* RuCrCoGa (space group F-43m, no. 216): MACE-MPA-0 (machine-learned potential) lowest optical phonon at the zone centre (negative if imaginary) 163.2 cm⁻¹
* ordered PtGe0.5Si0.5 (space group P4/nmm, no. 129): PET-OMat-S (machine-learned potential) lowest optical phonon at the zone centre (negative if imaginary) 52.55 cm⁻¹
* GaAl2PAs2 (space group Imm2, no. 44), (100)-plane biaxial strain: -2%: DFT (PBEsol) lowest optical phonon at the zone centre (negative if imaginary) 87.56 cm⁻¹, mean electronic relative permittivity 9.993, long-wavelength refractive index (mean over directions) 3.161
* WMoS3Se, sheet, +1% uniaxial strain in its plane, at right angles to a shortest lattice vector: GFN1-xTB (tight binding) lowest optical phonon at the zone centre (negative if imaginary) 103.8 cm⁻¹
* Mo3CAs (space group Cmcm, no. 63): DFT (PBEsol) lowest optical phonon at the zone centre (negative if imaginary) 88.23 cm⁻¹
* SrMgAg2In2 (space group P-3m1, no. 164): PET-OMat-S (machine-learned potential) lowest optical phonon at the zone centre (negative if imaginary) 40.92 cm⁻¹
* V2RhPd (space group P4/mmm, no. 123): DFT (PBEsol) lowest optical phonon at the zone centre (negative if imaginary) 106.5 cm⁻¹
* ordered Zr0.5Ti0.5Pd (space group P4/mmm, no. 123): DFT (PBEsol) lowest optical phonon at the zone centre (negative if imaginary) 107.0 cm⁻¹
* ordered Hf0.125Zr0.875 (space group Immm, no. 71): MACE-MPA-0 (machine-learned potential) lowest optical phonon at the zone centre (negative if imaginary) 58.62 cm⁻¹
* C7H3F2P (space group P21/m, no. 11): rVV10 lowest optical phonon at the zone centre (negative if imaginary) 38.33 cm⁻¹
* Zn5In2Se8 (space group I-4m2, no. 119): SevenNet-0 (machine-learned potential) lowest optical phonon at the zone centre (negative if imaginary) 44.13 cm⁻¹
* C24H12B2N4S4 (space group P-1): r2SCAN+D3(BJ) lowest optical phonon at the zone centre (negative if imaginary) 34.62 cm⁻¹
* MgCd2Zn4Te7 (space group R3m): PET-OMat-S+D3(BJ) (machine-learned potential) lowest optical phonon at the zone centre (negative if imaginary) 17.58 cm⁻¹
* ordered In0.5Sc0.5N (space group P-3m1, no. 164): rev-vdW-DF2 lowest optical phonon at the zone centre (negative if imaginary) 110.4 cm⁻¹
* C8H12O4 (space group P-1, no. 2), pressurized to 2 GPa: r2SCAN+D3(BJ) lowest optical phonon at the zone centre (negative if imaginary) 95.10 cm⁻¹
* C8H10N2O3 (space group Cc), at 2 GPa: r2SCAN+D3(BJ) lowest optical phonon at the zone centre (negative if imaginary) 65.86 cm⁻¹